Computed values

Formula  Symmetry  System  Method  ΔE_f [eV]
tetragonal Cu2Co2AsSb  P4mm  neutral copper-on-antimony antisite defect, 24-atom cell, μ_i = μ_i(pure element)  PET-OMat-S (machine-learned potential)  1.23